Simulation summary

r2SCAN gives rock salt CaO a mass density of 3.39 g/cm^3, an energy relative to the most stable decomposition products of -968 meV/atom and a cohesive energy of 5.68 eV per atom. Experiment gives it a density of 3.346 g/cm³ (lime, from cell volume) and a cohesive energy of 1061 kJ/mol, or 5.498 eV per atom.